Task: estimate the r2SCAN+rVV10 result for Rb4HgBi2 (R-3m).
Answer: Vzz(Hg) -58.9 ×10²¹ V/m², Hg quadrupolar asymmetry parameter ηQ 0.00, Hg NQCC (absolute value) 551 MHz and highest zero-field quadrupole resonance frequency of the Hg nuclei 275 MHz

Q: What does DFT (r2SCAN) give for MnPt2Au6 (C2/m)?
A: The Vzz(Pt) is -5.30 ×10²¹ V/m² and the Pt quadrupolar asymmetry parameter ηQ is 0.03.

Task: estimate the DFT (r2SCAN) result for La2RuIr3Si4 (P-4m2).
Answer: Vzz(Ru) 1.47 ×10²¹ V/m²

Q: What does DFT (r2SCAN) give for Y7Au2Se2 (Imm2)?
A: The Vzz(Au) is 18.3 ×10²¹ V/m², the Au quadrupolar asymmetry parameter ηQ is 0.67, the Au NQCC (absolute value) is 242 MHz and the highest zero-field quadrupole resonance frequency of the Au nuclei is 130 MHz.